DFT results

[r2SCAN+rVV10] Sc4OsCl4 (space group C2/c): shear modulus = 32 GPa, Young's modulus = 81 GPa
[DFT-PBEsol] YAu2Be2 (space group P4/nmm): shear modulus = 29 GPa, Young's modulus = 80 GPa